Simulation summary

Crystal	Symmetry	Case	Method	Result
Hf2PtS6	P-3m1, No. 164	-	HSE06+D3(BJ)	theoretical energy gap 1.12 eV
BiIn2IrO8	Cmmm, No. 65	-	LDA	magnetization M 0.10 Bohr magnetons per atom
In3Ru	P4_2/mnm, No. 136	uniaxial strain ε = +0.5% along [100]	HSE06	theoretical minimum direct band gap 1.118 eV; E_strain 0.189 meV atom⁻¹; uniaxial stress σ (positive in tension) 0.651 GPa
GaLuO3	Cmcm, No. 63	-	TASK	theoretical minimum direct band gap 5.119 eV